First-principles data

According to r2SCAN + SOC, FePd2Se2 (space group Ibam) has a local orbital moment on Fe with [1 0.10 0.03] as the spin quantisation axis of 0.057 μ_B, a local orbital moment on Pd with [1 0.10 0.03] as the spin quantisation axis of 0.008 μ_B, a local orbital moment on Fe with [−0.31 1 0.28] as the spin quantisation axis of 0.041 μ_B and a local orbital moment on Pd with [−0.31 1 0.28] as the spin quantisation axis of 0.008 μ_B.